Simulation summary

We ran r2SCAN meta-GGA on K2CdGe2F12 [P-4] and found that its formation enthalpy is -2.80 eV/atom.
We ran r2SCAN meta-GGA on potassium yttrium carbonate [P312] and found that its formation enthalpy is -2.29 eV/atom.
We ran r2SCAN+rVV10 on CaLa₃SnSe₃ [Pm-3m] and found that its formation enthalpy is -1.93 eV/atom.
We ran GGA-PBEsol on NaYO2 [R-3m] and found that its formation enthalpy is -2.85 eV/atom.